Simulation summary

ZrGeTe4 (Cmc21), nanosheet, thickness of 2 layers by DFT (LDA) => E_vac − E_CBM 4.46 eV